Computed values

compound	space group	functional	long-wavelength refractive index	high-frequency dielectric constant	refractive index at 589 nm	long-wavelength refractive-index anisotropy	birefringence at 589 nm	V<sub>d</sub>
triclinic C<sub>13</sub>H<sub>14</sub>N<sub>2</sub>O<sub>3</sub>S	No. 2	r2SCAN+rVV10 shifted to the HSE06 gap	1.83	3.36	1.90	0.275	0.354	14